Compound; Symmetry; Functional; Result
Ac₃CuMn₂O₉; P-3m1; r²SCAN+U; "magnitude of ms(Cu) with SOC 0.48 Bohr magnetons; magnitude of ms(Mn) with SOC 2.93 Bohr magnetons; total spin magnetic moment with spin-orbit coupling 6.00 μB per formula unit"
ScTaCoRu; P4mm; r2SCAN; "magnitude of ms(Co) with SOC 1.45 Bohr magnetons; total spin magnetic moment with spin-orbit coupling 1.10 μB per formula unit"
AgPtCl₂F₄; C2/m; r2SCAN; "magnitude of ms(Ag) with SOC 0.32 Bohr magnetons; total spin magnetic moment with spin-orbit coupling 0.87 μB per formula unit"
Ba₂La₃Cu₂CmO₁₀; Amm2; r2SCAN; "magnitude of ms(Cu) with SOC 0.60 Bohr magnetons; magnitude of the Cm spin magnetic moment with spin-orbit coupling 6.15 Bohr magnetons; total spin magnetic moment with spin-orbit coupling 4.84 μB per formula unit"
HfCo₄Rh; F-43m; r2SCAN; "magnitude of ms(Hf) with SOC 0.31 Bohr magnetons; magnitude of ms(Co) with SOC 1.87 Bohr magnetons; magnitude of ms(Rh) with SOC 0.73 Bohr magnetons; total spin magnetic moment with spin-orbit coupling 7.19 μB per formula unit"
FeRhIr; P3m1; r2SCAN; "magnitude of ms(Fe) with SOC 3.13 Bohr magnetons; magnitude of ms(Rh) with SOC 0.52 Bohr magnetons"
CsTl₂NpBr₈; P2/m; r²SCAN+U; "magnitude of ms(Np) with SOC 2.82 Bohr magnetons; total spin magnetic moment with spin-orbit coupling 1.95 μB per formula unit"
SrUN₂; R-3m; r2SCAN; magnitude of ms(U) with SOC 1.27 Bohr magnetons
Li₅NpSe₅; C2/m; r2SCAN; magnitude of ms(Np) with SOC 2.36 Bohr magnetons
Cm(BF4)3; P63/m; r2SCAN; "magnitude of the Cm spin magnetic moment with spin-orbit coupling 6.35 Bohr magnetons; total spin magnetic moment with spin-orbit coupling 6.84 μB per formula unit"
Hf₂Mn; C2/m; r2SCAN; "magnitude of ms(Hf) with SOC 0.18 Bohr magnetons; magnitude of ms(Mn) with SOC 3.53 Bohr magnetons"
NaLi₂HfF₈; I-4; r2SCAN; "magnitude of ms(F) with SOC 0.12 Bohr magnetons; total spin magnetic moment with spin-orbit coupling 1.00 μB per formula unit"
Co₄RhIr₃; C2/m; r2SCAN; magnitude of ms(Co) with SOC 2.01 Bohr magnetons
HfTi₃Mn₂; P4/mmm; r2SCAN; "magnitude of ms(Mn) with SOC 2.73 Bohr magnetons; total spin magnetic moment with spin-orbit coupling 2.34 μB per formula unit"
Rb4Sc3UTe8; R-3m; r²SCAN+rVV10; "magnitude of ms(U) with SOC 2.58 Bohr magnetons; total spin magnetic moment with spin-orbit coupling 2.88 μB per formula unit"
NiSnF₆; C2/m; r²SCAN+U; magnitude of ms(Ni) with SOC 1.76 Bohr magnetons
La₂AgSn; Fm-3m; r2SCAN; "magnitude of ms(La) with SOC 0.23 Bohr magnetons; total spin magnetic moment with spin-orbit coupling 0.96 μB per formula unit"
CeHg₂; P6/mmm; r2SCAN; "magnitude of ms(Ce) with SOC 1.22 Bohr magnetons; total spin magnetic moment with spin-orbit coupling 1.43 μB per formula unit"
HfFe₄Ga; F-43m; r2SCAN; "magnitude of ms(Hf) with SOC 0.53 Bohr magnetons; magnitude of ms(Fe) with SOC 2.35 Bohr magnetons; total spin magnetic moment with spin-orbit coupling 7.94 μB per formula unit"
Ti₂CoPt; P2/m; r2SCAN; "magnitude of ms(Ti) with SOC 0.35 Bohr magnetons; magnitude of ms(Co) with SOC 1.38 Bohr magnetons; total spin magnetic moment with spin-orbit coupling 0.31 μB per formula unit"
HgRuCl₆; C2/m; r²SCAN+rVV10; magnitude of ms(Ru) with SOC 1.25 Bohr magnetons
Sc₂HfZrO; P4/mmm; r2SCAN; magnitude of ms(Hf) with SOC 0.31 Bohr magnetons
Sr₂UVS₆; P-1; r2SCAN; "magnitude of ms(U) with SOC 1.16 Bohr magnetons; magnitude of ms(V) with SOC 1.62 Bohr magnetons; total spin magnetic moment with spin-orbit coupling 2.93 μB per formula unit"
VPd2Au5; Pbam; r2SCAN; magnitude of ms(V) with SOC 2.26 Bohr magnetons